[LDA] La2Au3AlSn4 [#115]: volume per atom = 23.2 Å³ per atom